[DFT-r2SCAN] Hg3S2Se in Cmc21: volume per atom = 27.2 Å3/atom
[DFT-PBEsol] NiPdAu2In8 in I4/mmm: volume per atom = 21.7 Å3/atom